Computed values

Compound	Space group	Method	Magnetic moment per atom [μB/atom]	experiment
Rb₂NpPu₂S₆ (rubidium neptunium plutonium sulfide)	C2/m, #12	r2SCAN+rVV10	0.00	-
PbCr₃B₄O₁₂	R32, #155	r2SCAN+U	0.40	-
Na₂NiCO₇S	P2₁/m, #11	r2SCAN+U	0.00	-
Ti₄V₂Mo₅ intermetallic	P1̄, #2	r²SCAN	0.00	-
Rb₃NiO₂ (rubidium nickel oxide)	P4₂/mnm, #136	r2SCAN+rVV10	0.17	-
Sr₂CePaO₆ (strontium cerium protactinium oxide)	P2₁/c, #14	r²SCAN	0.10	-
Zr₁₂AlSn₃ intermetallic	P4/mmm, #123	r²SCAN	0.00	-
Tl₂MnSiPo₄	I4̄2m, #121	r2SCAN+rVV10	0.00	-
La₄RhCu intermetallic	P2₁/m, #11	r²SCAN	0.00	-
Na₃Ce₂YS₆ (sodium cerium yttrium sulfide)	C2/m, #12	r²SCAN	0.17	-
LaCe₃Ac₄N₈ (lanthanum cerium actinium nitride)	R3̄m, #166	r²SCAN	0.12	-
Ba₄Th₃PuN₈ (barium thorium plutonium nitride)	R3̄m, #166	r²SCAN	0.25	-
Mo₃Cr intermetallic	Cmmm, #65	r²SCAN	0.00	-
LiMn₆P₄ (lithium manganese phosphide)	P6̄m2, #187	r²SCAN	0.00	-
Cu₂P₃O₉	Cmcm, #63	r²SCAN	0.07	-
TlAg₂PdBr₈ (thallium silver palladium bromide)	P2/m, #10	r2SCAN+rVV10	0.08	-
Cs2AgF6	I4/mmm	r²SCAN	0.00	-
La₆BiSe₄ (lanthanum bismuth selenide)	Cmcm, #63	r2SCAN+rVV10	0.00	-
V₆CoIr₅ intermetallic	C2/m, #12	r²SCAN	0.17	-
Ni₂MnGa intermetallic	I4/mmm, #139	r²SCAN	1.18	Ni2MnGa (phase not stated): saturation moment per atom = 1.04 μB (ground-state moment)
ilmenite-type manganese metastannate	-	r2SCAN+U	0.00	-
ScCo₂Ge₂ (scandium cobalt germanide)	I4/mmm, #139	r²SCAN	0.00	-
Sr₆IrBi₂ intermetallic	P6̄2m, #189	r2SCAN+rVV10	0.00	-
Cu₂Li₃HP₄O₁₄	P1̄, #2	r2SCAN+U	0.00	-